Compound	Case	Method	Remark	Isotropic hyperfine coupling constant A_iso of the 91Zr nucleus with the most spin density, charge state -1 [MHz]
O vacancy with added NH near the interface of orthorhombic Hf0.5Zr0.5O2(100) on amorphous SiO2	at a depth of 0.3 Å in orthorhombic Hf0.5Zr0.5O2, measured from interface 1	HSE06	one site in one model; this method missed its lab check	110.0
single oxygen vacancy near the interface between (100)-oriented orthorhombic Hf0.5Zr0.5O2 and the amorphous Al2O3 beneath it	site 3.3 Å inside orthorhombic Hf0.5Zr0.5O2, counted from interface 1, coordinated to 1 Hf and 2 Zr	HSE06	one site in one model; this method missed its lab check	16.9